According to HSEsol, the (001) surface of Mg8PdAu2 [Immm] (18.7 Å film) has a calculated bandgap of 0.0 eV. At the HSE level, a (10-10)-oriented surface of PdNi5 [P-62m] (11.3 Å thin film) shows a calculated bandgap of 0.0 eV. At the OFR2 level, a (1 0 1)-oriented surface of LaRhAsF [P4/nmm] (10.9 Å thin film) shows a calculated bandgap of 0.0 eV. At the GGA-PBEsol level, ordered Zn0.4Hg0.6S0.2Te0.8 [Cm] shows a calculated bandgap of 0.0 eV. At the HSE level, a (1 0 0)-oriented surface of Hg2ZnS3 [Cmc2_1] (12.1 Å thin film) shows a calculated bandgap of 2.0 eV. According to HSE, Sc8BiSb3S4 [Fmm2] has a calculated bandgap of 0.0 eV. At the r²SCAN level, a (11-20)-oriented surface of BaIrNiCu [R3m] (8.4 Å thin film) shows a calculated bandgap of 0.0 eV. At the GGA-PBEsol level, Sr3AuIn3Ge2 [P-62m] shows a calculated bandgap of 0.0 eV. At the optB88-vdW level, the (110) surface of Ba3LaAg4 [P4/mmm] (13.9 Å film) shows a calculated bandgap of 0.0 eV. At the HISS+SOC level, a (11-20)-oriented surface of IrF3 [R-3c] (7.4 Å thin film) shows a calculated bandgap of 3.2 eV. According to HLE17, ordered Sr0.5Ca1.5AuO2Cl [Pm] has a calculated bandgap of 4.2 eV. According to GGA-PBEsol, VRu2Ni [P4/mmm] has a calculated bandgap of 0.0 eV. According to TPSSh, LaY3N4 [Pm-3m] has a calculated bandgap of 0.4 eV. According to r2SCAN0, Ca2Ag3AuSi2S8 [P2] has a calculated bandgap of 3.0 eV. At the HISS level, a (0 0 1)-oriented surface of SnS [P2_12_12_1] (13.9 Å thin film) shows a calculated bandgap of 1.8 eV. In the lab, bulk SnS (herzenbergite, Pnma) shows a band gap of 1.1 eV (indirect). At the HSE level, a (1 0 0)-oriented surface of NbPt2 [Immm] (5.6 Å thin film) shows a calculated bandgap of 0.0 eV.